Calculated properties

Within r2SCAN ΔSCF on r2SCAN+rVV10 geometries, a Cl atom (bonded to Si, and to Ta of the surface; one of 2 alike) of intact adsorbed SiH2Cl2 on clean c-TaN(100) with a distorted structure (adsorbate coverage of 0.65 per nm²) (remark: its lab check passed, but had no case like this; the thin slab distorts; the surface is metastable, as it has a lower form; the slab is probably too thin, so it may be 0.4 eV off; at best metastable, as a reacted form is lower) is found to have a Cl 2p3/2 core-level binding energy relative to EF (calibrated against one experimental peak) of 199.86 eV.